DFT results

When the initial uptake of bis(cyclopentadienyl)ruthenium with no inhibitor on clean Mo(110) surface versus an a-SiO2 surface with 4.1 OH groups per nm² (10 Pa precursor partial pressure) is calculated with transition-state theory on optB88-vdW//r²SCAN+rVV10 (no better than guessing on published processes) (remark: r2SCAN+rVV10 missed its lab check on sticking probabilities; first steps on ideal surfaces, not a film's selectivity; one patch of a glass that a learned potential made; the slab has a lower form; this approach missed its lab check on selectivity; uptake on Mo(110) may be too high), the log10 of the uptake rate on Mo(110) over that on SiO2 (150 °C) is 14.4, the log10 of the uptake rate on Mo(110) over that on SiO2 (250 °C) is 11.6 and the log10 of the uptake rate on Mo(110) over that on SiO2 (350 °C) is 9.7.